Calculated properties

monoclinic SnPtS4 (space group C2/m), 2D form, 2 ML by PBE+D3(BJ) => calculated minimum vertical band gap 1.231 eV